DFT results

Cu3Sr2Ge5 (Ibam), (101) face, slab: large
functional: r2SCAN
ΔE_COOH* (r2SCAN): -1.33 eV
ΔE_HCOO* (r2SCAN): -2.29 eV
COOH adsorption energy minus HCOO adsorption energy with the r2SCAN meta-GGA functional: 0.968 eV